First-principles data

compound	system	method	remark	result
a-Ga-Zn-O (cation ratio Ga:Zn = 1:5)	O atom (bonded to 4 Zn; 3.57 Å from the defect) at interstitial H (charge -1; as a hydroxyl; nearest metals Zn at 2.4 Å, Ga at 2.4 Å, Zn at 2.5 Å, Zn at 2.7 Å and Zn at 2.7 Å)	LAK on r2SCAN geometries	such values missed their lab check; a learned potential made the glass; metals trap two of the electrons, and in HSE06 such forms are almost never as stable as charge +1; includes a lasting rearrangement of the glass; the sign means little, as η is near 1	quadrupole coupling C_Q of ¹⁷O 1.18 MHz
a-Ga-Zn-O (cation ratio Ga:Zn = 2:1)	O atom (bonded to 1 Ga and 2 Zn; 3.83 Å from the defect) at an O vacancy (charge +2; the missing O was bonded to 2 Ga and 2 Zn; nearest metals Ga at 2.2 Å, Zn at 2.4 Å, Ga at 2.4 Å, Zn at 2.7 Å and Zn at 2.8 Å)	r²SCAN	such values missed their lab check; a learned potential made the glass	quadrupole coupling C_Q of ¹⁷O 5.40 MHz; field-gradient asymmetry η 0.36
a-In–Ga–Zn–O with cation ratio In:Ga:Zn = 1:1:4	O atom (bonded to 1 In and 3 Zn; 3.97 Å from the defect) at an O vacancy with one H 3.8 Å away (charge -1; as H on metal; the missing O was bonded to 1 In, 1 Ga and 2 Zn; the metals nearest to the vacant site are Zn at 1.6 Å, In at 1.6 Å, Zn at 2.1 Å, Zn at 2.4 Å and Ga at 2.9 Å)	LAK on r2SCAN geometries	such values missed their lab check; a learned potential made the glass; it may ionize in a larger cell; metals trap two of the electrons, and in HSE06 such forms are almost never as stable as charge +1	quadrupole coupling C_Q of ¹⁷O 1.77 MHz
amorphous Ga2O3	O atom (bonded to 3 Ga; 3.09 Å from the defect) at an O vacancy (charge +2; the missing O was bonded to 2 Ga; nearest metals Ga at 2.5 Å, Ga at 2.9 Å, Ga at 3.2 Å, Ga at 3.4 Å and Ga at 3.6 Å)	r²SCAN	such values missed their lab check; a learned potential made the glass; includes a lasting rearrangement of the glass	quadrupole coupling C_Q of ¹⁷O 5.80 MHz; field-gradient asymmetry η 0.47